Calculations on the reactant complex of the gas-phase abstraction TaH3Cp2 + Br → TaH2Cp2 + HBr (doublet) with PW6B95-D3(BJ)//ωB97X-D3(BJ) (remark: not checked against measurements; strong spin-orbit coupling is left out) yield an enthalpy change from the free reactants at 298 K of 2.5 kJ mol⁻¹.
Calculations on an ordered monolayer of the phosphonic acid C11H25O3P (R-PO(OH)2 → RPO3H* + ½ H2, R = undecyl) on bare (110)-oriented molybdenum surface (molecules packed at 3.58 per nm², 1 to a cell) with rev-vdW-DF2 (remark: this kind of calculation missed its lab check; such changes were mostly too negative) yield a work function change upon coating of -1.66 eV.
Calculations on the second transition state in the aqueous cleavage of the Si-O bond of SiF3-OAl(OH)2(H2O) (a cluster model of a silicate of Al) by water (helped by H3PO4) (3 further explicit waters, etchant at 1 mol/L, associative path; at this point: Si-O forms and H transfer) with B3LYP-D4/C-PCM yield a Si–O(leaving group) distance of 1.706 angstrom, an absolute value of the imaginary frequency of 744 1/cm, an interatomic distance r(Si-O) for the developing bond of 2.382 angstrom and an angle of the bond being formed to the leaving-group bond of 85 °.
With r²SCAN+rVV10, we obtain for monoclinic (P21/c) ZrO2 with Y on 3.12% of the cation sites and H on 1.56% of the anion sites (stress-free, one quasi-random Zr31YO63H cell) a mass per unit volume of 5.785 g/cc and an effective frequency of the polar phonons of 353 1/cm.
With RPBE, we obtain for the Co impurity at a coherent Ir(111)–Ru(0001) interface (Γ = 1/0.77 atoms/nm², 1:1 interface supercell, twisted by 0°, Ru lattice strained 0.5% and 0.5%) (remark: the same calculation in r2SCAN missed its lab check; an idealized interface, with no sites tried inside the Ru; the conductor would break within itself first) a change in Griffith work of interfacial separation per solute atom (Rice-Wang, negative if embrittling), solute on the ruthenium fracture surface of 0.75 eV.
Calculations on interstitial H in amorphous In-Sn-Zn oxide (In:Sn:Zn = 3:1:2) (mean over sites) with DD-PBE0 (remark: a learned potential made the glass; not checked against measurements; some of its traps are shallow in r2SCAN, and may ionise in a larger cell) yield an E(OH beside 2 trapped e⁻) − E(hydride) at charge -1 of -0.61 eV.
Calculations on the aqueous cleavage of the Si-O bond of Si(OH)3-OSi(OH)3 (a cluster model of SiO2) by HF (no further explicit waters, etchant at 1 mol/L, associative path) with DLPNO-CCSD(T)/CBS//B3LYP-D4 plus ωB97M-V/SMD solvation (remark: this method missed its lab check; the change with temperature is unreliable) yield a log10 of the Eyring rate constant per bond (s⁻¹) at 80 °C and 1 M etchant of -3.4.
Calculations on the copper-carbon pair (Cu_i–C_O) in monoclinic HfO2 (P2_1/c, monoclinic) (charge 0, spin 1/2, on the O site with 4 Hf at a mean 2.20 Å, about C1 symmetry, nucleus: C with 1 Cu at 1.87 Å and 4 Hf at 2.20 to 2.33 Å, part of the defect and with the most spin) with HSE06 hybrid DFT yield an isotropic ¹³C hyperfine coupling constant of 38.2 MHz, a b(¹³C) (where A∥ = a + 2b) of 53.5 MHz, a Voronoi spin population of the atom of 0.621 electrons, an atomic s spin population ρs (PAW sphere) of 0.016 electrons and a p-projected spin magnetization within the atom's PAW sphere of 0.303 electrons.
With HSE06 hybrid DFT, we obtain for a substitutional nickel impurity at the magnesium site in MgO (Fm-3m, cubic) (net magnetization 1 μB (q = +1), 2 μB (q = 0)) (remark: the carrier changes its orbital on the way; from an extrapolated curve; such barriers missed their lab check, and real ones can be far lower) a classical hole capture barrier at charge 0 from the configuration coordinate diagram of 0.02 eV.
With r²SCAN on HSE06 geometries, we obtain for the magnesium-silver pair (Mg_Zn–Ag_Zn) in B4 ZnO (charge 0, spin 1/2, about C1 symmetry, nucleus: O with 1 Mg at 1.92 Å, 2 Zn at 1.97 to 1.99 Å and 1 Ag at 2.09 Å, 2.09 Å from the atom with the most spin) a ¹⁷O NQCC of -2.56 MHz and a Voronoi spin population of the atom of 0.136 electrons.
Calculations on the oxidation of the Ge–Si bond in the SiGe cluster model GeF3-SiH3 by H2O2 in aqueous solution (3 additional explicit water molecules, 1 M etchant, stepwise oxidation) with LC-ωPBE-D3(BJ)/SMD//B3LYP-D4 (remark: this method missed its lab check; the change with temperature is unreliable; ωB97M-V's barriers for Ge and SiGe are far above those from measured etch rates) yield a log10 of the Eyring rate constant per bond (s⁻¹) at 80 °C and 1 M etchant of 0.5.
Calculations on a cluster of 4 zinc atoms on an octahedrally coordinated (1T) SnS2 monolayer (unreacted on the surface) with rev-vdW-DF2 (remark: the same calculation in r2SCAN+rVV10 missed its lab check; the flat form isn't level) yield an energy of the heaped or upright form relative to the flat-lying form of 0.15 eV.
Calculations on La2O3 (P-3m1, trigonal) (A-type, tensile loading along [2-1-10], other stresses relaxed) with r2SCAN meta-GGA (remark: past the first instability in r2SCAN) yield a lateral strain in the [01-10] direction at 7.5% elongation of -3.6 %, a lateral strain in the [01-10] direction at 10% elongation of -4.4 %, a lateral strain in the [01-10] direction at 12.5% elongation of -5.1 %, a lateral strain in the [01-10] direction at 15% elongation of -5.6 %, a lateral strain in the [01-10] direction at 17.5% elongation of -6.1 % and a lateral strain in the [01-10] direction at 20% elongation of -6.5 %.
With harmonic transition-state theory on rev-vdW-DF2, we obtain for the surface reaction cyclo[CCHCHCHCH]* -> cyclo[CCCHCHCH]* + H* on the (110) face of D0₂₃ ZrAl3, Al-terminated (remark: this method missed its lab check on barriers) a log10 kf(200 °C) in s⁻¹ of 3.9, a log10 kf(300 °C) in s⁻¹ of 5.4, a log10 kf(400 °C) in s⁻¹ of 6.5 and a lg(k_rev/s⁻¹) at 300 °C, site-normalised, unit coverages of 4.5.
With r²SCAN on HSE06 geometries, we obtain for Ti on Hf's site next to Y on Hf's site in HfSiO4 (I41/amd) (charge 0, spin 1/2, about C1 symmetry, nucleus: Si with 4 O at 1.58 to 1.67 Å, 1.67 Å from the atom with the most spin) a Voronoi spin population of the atom of -0.005 electrons.
Calculations on C on N's site next to Mg on B's site in h-BN (P63/mmc) (at the measured lattice, charge +1, spin 1/2, about Cs symmetry, nucleus: B with 2 N at 1.42 to 1.45 Å and 1 C at 1.49 Å, 2.93 Å from the atom with the most spin, mean of 2 alike) with r²SCAN on HSE06 geometries yield a ¹¹B quadrupolar coupling constant CQ of 3.84 MHz and a Voronoi spin population of the atom of 0.000 electrons.
With DD-r²SCAN, we obtain for the antimony-indium pair (Sb_Sn–In_Sn) in cassiterite (SnO2) (lowest-energy configuration for each charge state) (remark: not checked against measurements) a lowest eigenvalue of the elastic dipole tensor in charge state 0 (positive for lattice expansion) of 1.4 eV, a median of the three elastic dipole tensor eigenvalues for the defect with charge 0 (positive when the crystal tends to expand) of 1.6 eV and a largest principal value of the elastic dipole tensor in charge state 0 (positive for lattice expansion) of 2.3 eV.
With RPBE at r²SCAN's lattice, we obtain for B on Ga's site next to a vacancy of Ga in wurtzite GaN (P63mc) (charge -1, C1 symmetry) an interatomic distance d_B–N from the defect B, averaged over 2 adjacent N atoms of 1.609 angstrom.
Calculations on a Zn atom (bonded to 5 O; 3.12 Å from the defect) at an O vacancy holding one H (charge +1; as H on metal; the missing O was bonded to 4 In; nearest metals In at 2.1 Å, In at 2.2 Å, In at 2.4 Å, In at 2.7 Å and Zn at 3.0 Å) in non-crystalline In–Ga–Zn oxide with [In]:[Ga]:[Zn] = 2:1:3 with r2SCAN meta-GGA (remark: such values missed their lab check; a learned potential made the glass) yield a QCC C_Q for Zn-67 of 8.9 MHz and an asymmetry ηQ of the quadrupole coupling tensor of 0.53.
With G0W0@ωB97X-D3(BJ)//ωB97X-D3(BJ), we obtain for gaseous GaH2(OEt) (name: ethoxodihydridogallium) (remark: not checked against measurements) a binding energy of the occupied level numbered 8 from the HOMO, degenerate sets counted once of 15.8 eV, a binding energy of the occupied level numbered 9 from the HOMO, degenerate sets counted once of 16.7 eV, a binding energy of the occupied level numbered 10 from the HOMO, degenerate sets counted once of 20.2 eV, a binding energy of the occupied level numbered 11 from the HOMO, degenerate sets counted once of 23.8 eV, a binding energy of the occupied level numbered 12 from the HOMO, degenerate sets counted once of 26.5 eV and a binding energy of the occupied level numbered 13 from the HOMO, degenerate sets counted once of 30.3 eV.
With rev-vdW-DF2, we obtain for the reaction Al(CH3)2Cl* → Al(CH3)Cl* + CH3* on Al-terminated RuAl(100) precovered with 1.9 chd per nm² (1.61 nm² cell, chd: 1,3-cyclohexadiene) (remark: this method missed its lab check on clean surfaces' barriers; the clean surface's cell may differ in width) a transition-state destabilization relative to the clean surface, both energies referenced to the gas (positive = less stable) of 0.04 eV.
Calculations on nitrogen vacancy (V_N) close to the interface between amorphous Al2O3 and amorphous Si3N4 (interface 2, depth 4.1 Å into a-Si3N4, 2 silicon neighbors) with HSE06 hybrid DFT (remark: one site in one model; a metastable level; the glass itself may hold the carrier; its rebonding leaves an atom further out short of a bond; this method missed its lab check) yield an ε(+2/+1) − E_VBM, a-Si3N4 of 0.04 eV, an E_CBM(a-Si3N4) − ε(+2/+1) of 4.40 eV, an ε(+2/+1) − E_VBM, a-Al2O3 of 2.17 eV and an E_CBM(a-Al2O3) − ε(+2/+1) of 3.27 eV.
With r²SCAN-D4/SMD//B3LYP-D4, we obtain for the aqueous cleavage of the Y-O bond of Y(OH)F(H2O)-OY(OH)2(H2O) (a cluster model of Y2O3) by HF2⁻ (3 further explicit waters, etchant at 1 mol/L, a path on which the metal first binds the new group) (remark: this method missed its lab check; includes the metal's uptake of water; the metal may hold too few waters; forms with a further bridge, which can be much lower, were left out) a Gibbs free energy of the product complex relative to the separated reactants at 25 °C of -116.1 kJ mol⁻¹.
With B2GP-PLYP-D3(BJ)//ωB97X-D3(BJ), we obtain for the gas-phase dissociation VCl3(NEt2) → VCl2(NEt2) + Cl (remark: not checked against measurements; spin-contaminated; a structure keeps a stray imaginary mode) a bond dissociation energy (BDE) at 0 K of 2.75 eV.
With RPBE//rev-vdW-DF2, we obtain for H2O* → OH* + H* on Ru(0001) precovered with 2.0 CH2CHCHCH2/nm² (simulation cell of 1.02 nm² in the surface plane) (remark: any barrier to entering the layer is left out) an energy of the activated complex relative to the reactant in the gas phase of 0.74 eV.
With LAK with a full core hole on r²SCAN geometries, we obtain for an O atom (neighbours Zn at 1.98 Å (which has 4 O), In at 2.15 Å (6 O), In at 2.40 Å (6 O), In at 2.40 Å (5 O)) in low-density a-InGaZnO4 (ρ = 5.53 g/cm³) (quenched, defect-free, sample ID 6, 1 eV broadening applied, energy calibrant: measured ZnO peak) (remark: not checked against measurements; a learned potential made the glass) a cross section at the 1st of 3 maxima in the O K-edge NEXAFS spectrum of 0.98 Mb, an O K-edge XAS intensity at the top of peak 2 of 3 (as a cross section) of 0.78 Mb and an O K-edge XANES peak cross-section (peak 3 of 3) of 0.46 Mb.
With RPBE//rev-vdW-DF2, we obtain for atomic I adsorbed on Ir(111) precovered with 2.9 CH2CHCH2 per nm² (1.03 nm² cell) (remark: the same calculation in rev-vdW-DF2 missed its lab check on clean surfaces) an adsorption energy (negative values indicate binding) of -1.79 eV and a change in E_ads with respect to the pristine surface (positive = less strongly bound) of 0.58 eV.
Calculations on an O atom (bonded to 2 Ga and 1 Zn; 3.20 Å from the defect) at an O vacancy (charge 0; the missing O was bonded to 4 Zn; nearest metals Zn at 1.6 Å, Zn at 1.8 Å, Zn at 1.8 Å, Zn at 2.9 Å and Zn at 3.1 Å) in non-crystalline In–Ga–Zn oxide with [In]:[Ga]:[Zn] = 1:3:6 with HSE06 on r²SCAN geometries (remark: such values missed their lab check; a learned potential made the glass) yield a nuclear quadrupole coupling constant C_Q of ¹⁷O of 6.12 MHz.
Calculations on a surface Al atom (bonded to 3 O, and to O of the adsorbate; 0.3 Å above the adsorbate-free surface's top heavy atom) beside intact adsorbed COS on clean (0001)-oriented α-Al2O3 surface (adsorbate coverage of 0.73 per nm²) with r²SCAN+rVV10 yield a minimum Al–O bond length of 1.72 angstrom, a longest Al–O bond length of 1.74 angstrom and a d(Al–O_ads) of 1.95 angstrom.
With GGA-PBEsol, we obtain for an isolated Pt atom adsorbed on the basal plane of single-layer 1T-PtSe2 (unreacted on the surface) (remark: the same calculation in r2SCAN+rVV10 missed its lab check; rests on an intact structure that is metastable against reacting with the surface; the program warned about an electronic state) an energy released on adsorbing a free atom from vacuum (positive if exothermic) of 3.67 eV.
With r²SCAN+rVV10//rev-vdW-DF2, we obtain for H adatom on Al/Co-terminated CoAl(110) with 6.6 CO per nm² preadsorbed (simulation cell of 0.91 nm² in the surface plane) (remark: the same calculation in rev-vdW-DF2 missed its lab check on clean surfaces; the slab's lower magnetic state isn't used) a formation energy w.r.t. H2 gas of -0.55 eV and a change in E_ads with respect to the pristine surface (positive = less strongly bound) of 0.30 eV.
With r²SCAN+rVV10//rev-vdW-DF2, we obtain for PF3 adsorbed on Si-terminated Mo5Si3(110) (remark: the same calculation in rev-vdW-DF2 missed its lab check) an adsorption energy (negative values indicate binding) of -1.50 eV and a formation energy referenced to gas-phase HF, PH3 and H2 of -2.90 eV.